Q: What does MACE-MPA-0 (machine-learned potential) give for substitutional lutetium on the uranium site (Lu_U) in UPt2Si2 (Fmmm) (1 in 6) (remark: doubtful)?
A: The substitution energy E_sub is -1.3 eV.

Task: estimate the HSE06 hybrid DFT result for RhCoCu2Al6 (P3m1).
Answer: density of states within about 0.2 eV of the Fermi energy 0.237 states/eV per atom